Simulation summary

We ran r2SCAN+rVV10 on ZnTlSb in Pnma and found that its electron effective mass is 0.18 electron masses.
We ran r2SCAN+rVV10 on C6H5NO5S in P-1, triclinic and found that its electron effective mass is 5.90 electron masses.
We ran r2SCAN+U on VOF2 in P1 and found that its electron effective mass is 15.00 electron masses.
When CaYMo2O6 in Pm is calculated with r2SCAN+U, the electron effective mass is 5.50 electron masses.
We ran r2SCAN+rVV10 on VTeI in P21/m, monoclinic and found that its electron effective mass is 4.10 electron masses.
We ran r²SCAN on Mg6MnN5 in P63/mcm, hexagonal and found that its electron effective mass is 1.30 electron masses.
We ran r²SCAN on HgCd(CO3)2 in C2/c, monoclinic and found that its electron effective mass is 0.57 electron masses.
When Cu4In3AlSe8 in P1 is calculated with r²SCAN, the electron effective mass is 0.07 electron masses.